DFT-r2SCAN run on Nb-Ir compound Nb3Ir5 (Fmm2, #42) finished: compression modulus = 296 GPa
r²SCAN+rVV10 run on In14NbTe14 (P-1) finished: E_form = -0.3 eV per atom
DFT-r2SCAN run on Sr2NaAsO4 (Pmn21, #31) finished: E_form = -2.4 eV per atom
DFT-PBEsol run on La2PF2 (P-3m1, #164) finished: modulus of rigidity (G) = 41 GPa, Young modulus = 107 GPa
DFT-r2SCAN run on wolframite-type TaScO4, (010) facet finished: VBM depth below vacuum = 7.3 eV
r²SCAN+rVV10 run on gold indium aluminum sulfide Au2InAlS4 (I-42m, #121), (001) facet (remark: perhaps lowered by a distortion) finished: surface energy γ = 0.3 J/m²
DFT-r2SCAN run on Sn4Al2Zr8NaN4 (Pm, #6) finished: E_form = -1.0 eV per atom
DFT (LDA) run on lithium hafnium nitride Li8Hf7N12 (C2/m, #12) finished: volume per atom = 10 A^3/atom